Simulation summary

According to r2SCAN+rVV10//rev-vdW-DF2, BHCl2 adsorbed on the Mo (110) facet (remark: the same calculation in rev-vdW-DF2 missed its lab check on binding energies) has a free energy of adsorption with harmonic vibrational contributions at 200 °C and 10 Pa of -1.35 eV, a free energy of adsorption with harmonic vibrational contributions at 300 °C and 10 Pa of -1.09 eV and a free energy of adsorption with harmonic vibrational contributions at 400 °C and 10 Pa of -0.83 eV.